With r²SCAN, we obtain for Pt2RhMg3 (space group P-3m1) an avg. Bader vol. (Mg) of 5.0 Å³, an avg. Bader vol. (Rh) of 22.9 Å³ and an avg. Bader vol. (Pt) of 26.3 Å³.
With r²SCAN, we obtain for NiZr2 (space group Pnma) an avg. Bader vol. (Zr) of 17.0 Å³ and an avg. Bader vol. (Ni) of 23.1 Å³.
Calculations on CuIrCaGe2 (space group I-4m2) with r²SCAN yield an avg. Bader vol. (Ca) of 13.4 Å³, an avg. Bader vol. (Ir) of 23.4 Å³, an avg. Bader vol. (Cu) of 14.0 Å³ and an avg. Bader vol. (Ge) of 18.9 Å³.
Calculations on Bi2WO10Te2 (space group C2/c) with r2SCAN+rVV10 yield an avg. Bader vol. (Bi) of 17.5 Å³, an avg. Bader vol. (W) of 9.1 Å³, an avg. Bader vol. (Te) of 17.0 Å³ and an avg. Bader vol. (O) of 13.5 Å³.
With r²SCAN, we obtain for α-Mn-type Re24Hf5 an avg. Bader vol. (Hf) of 12.2 Å³ and an avg. Bader vol. (Re) of 16.6 Å³.
Calculations on HoSeF (space group Pnma) with r²SCAN yield an avg. Bader vol. (Ho) of 14.7 Å³, an avg. Bader vol. (Se) of 34.9 Å³ and an avg. Bader vol. (F) of 13.0 Å³.
With r2SCAN+rVV10, we obtain for La8GeAs5 (space group I-4) an avg. Bader vol. (La) of 24.2 Å³, an avg. Bader vol. (Ge) of 33.5 Å³ and an avg. Bader vol. (As) of 32.6 Å³.
With r2SCAN+rVV10, we obtain for C10H9F3N2O (space group P2_1) an avg. Bader vol. (C) of 9.3 Å³, an avg. Bader vol. (H) of 5.6 Å³, an avg. Bader vol. (O) of 15.9 Å³, an avg. Bader vol. (N) of 12.9 Å³ and an avg. Bader vol. (F) of 15.1 Å³.
With r²SCAN, we obtain for Heusler InPd2Y an avg. Bader vol. (Y) of 14.1 Å³, an avg. Bader vol. (Pd) of 21.7 Å³ and an avg. Bader vol. (In) of 19.4 Å³.
With r²SCAN, we obtain for Al3Tb6Si (space group I4/mcm) an avg. Bader vol. (Tb) of 21.0 Å³, an avg. Bader vol. (Al) of 32.9 Å³ and an avg. Bader vol. (Si) of 33.6 Å³.
With r²SCAN, we obtain for InAg2PtSc4 (space group R-3m) an avg. Bader vol. (Sc) of 11.8 Å³, an avg. Bader vol. (Pt) of 31.9 Å³, an avg. Bader vol. (Ag) of 25.8 Å³ and an avg. Bader vol. (In) of 28.8 Å³.
With r²SCAN, we obtain for Ti9C4O2 (space group P-3c1) an avg. Bader vol. (Ti) of 10.9 Å³, an avg. Bader vol. (C) of 13.9 Å³ and an avg. Bader vol. (O) of 10.3 Å³.